Simulation summary

SnGeBi4Te8 (space group Cm); PET-OMat-S+D3(BJ) (machine-learned potential); softest optical mode frequency at q = 0 (negative if unstable): 25.31 cm-1